Calculated properties

With PBE, we obtain for GeGa₂Sb₂Te₇ in P3̄m1 (remark: doubtful: it includes the strain energy of another functional's geometry) a ΔE_f of -0.1 eV/atom. Calculations on ordered PtGe₀.₁₂₅Si₀.₈₇₅ in Pm with SevenNet-0 (machine-learned potential) yield a ΔE_f of -0.7 eV/atom. Calculations on HgCd₂BeTe₄ in Pmm2 with PBEsol yield a ΔE_f of -0.3 eV/atom. Calculations on CaAl2HfO6 in Imm2 with PBE yield a ΔE_f of -3.1 eV/atom. Calculations on InAlSe3 in P63/mmc with r2SCAN (remark: doubtful: it includes the strain energy of another functional's geometry) yield a ΔE_f of -0.7 eV/atom. With LDA, we obtain for Co₆WTa in P6̄m2 a ΔE_f of -0.3 eV/atom. Calculations on VHf₃B₄ in Pm with PBEsol (remark: doubtful: it includes the strain energy of another functional's geometry) yield a ΔE_f of -0.7 eV/atom. In the lab, Th3Si2 (P4/mbm) shows a formation enthalpy of -279.6 kJ/mol (298 K). Calculations on Th₃Si₂ in P4/mbm with SevenNet-l3i5 (machine-learned potential) yield a ΔE_f of -0.7 eV/atom.